Computed values

With GGA-PBE, we obtain for ordered Sc0.25Ga0.25Al0.5N(110) (P4mm) (6.4 Å film) an E_surf of 0.92 J m⁻².

With r²SCAN, we obtain for GaAlO3(11-20) (R-3) (7.4 Å film) an E_surf of 1.90 J m⁻².

Calculations on ordered PbS0.5Se0.5(11-20) (P3m1) (10.1 Å film) with SCAN (remark: doubtful: it includes the strain energy of another functional's geometry) yield an E_surf of 0.12 J m⁻².

With GGA-PBEsol, we obtain for covellite CuS(0001) (P6_3/mmc) (13.5 Å film) an E_surf of 0.72 J m⁻².

Calculations on the (010) surface of TaNbN2 (Pmm2) (7.3 Å film) with GGA-PBEsol yield an E_surf of 3.34 J m⁻².

With GGA-PBEsol, we obtain for Pd2Ga(001) (Pnma) (7.8 Å film) an E_surf of 1.69 J m⁻².

Calculations on the (001) surface of MgO (Fm-3m) (10.5 Å film) with GGA-PBEsol yield an E_surf of 1.02 J m⁻². Experimentally, the (001) surface of MgO (Fm-3m) has a surface energy of 1.2 J/m² (rock-salt, (001) face).

With PET-OMat-S (machine-learned potential), we obtain for the (001) surface of CrB-type CaSi (Cmcm) (5.8 Å film) an E_surf of 0.89 J m⁻².

With DFT-LDA, we obtain for In2Bi(11-20) (P-6m2) (10.9 Å film) (remark: doubtful: it includes the strain energy of another functional's geometry) an E_surf of 0.45 J m⁻².

Calculations on LaAlGe(110) (I4_1md) (7.6 Å film) with r²SCAN (remark: doubtful: it includes the strain energy of another functional's geometry) yield an E_surf of 1.04 J m⁻².

Calculations on ordered Ga0.8Al0.2P(11-20) (R3m) (7.7 Å film) with PET-OMAD-S (machine-learned potential) yield an E_surf of 0.90 J m⁻².

With DFT-LDA, we obtain for ordered Sn0.5Si0.5O2(100) (P-42_1m) (8.9 Å film) (remark: doubtful: it includes the strain energy of another functional's geometry) an E_surf of 1.49 J m⁻².

Calculations on CsICl2(11-20) (R-3m) (6.0 Å film) with DFT-LDA yield an E_surf of 0.13 J m⁻².

Calculations on hcp Ru(0001) (8.6 Å film) with PET-OMat-S (machine-learned potential) yield an E_surf of 2.46 J m⁻².

Calculations on fcc Ir(001) (3.8 Å film) with GGA-PBE (remark: doubtful: it includes the strain energy of another functional's geometry) yield an E_surf of 2.96 J m⁻².

With WC, we obtain for chalcopyrite CuGaTe2(110) (I-42d) (6.4 Å film) (remark: doubtful: it includes the strain energy of another functional's geometry) an E_surf of 0.40 J m⁻².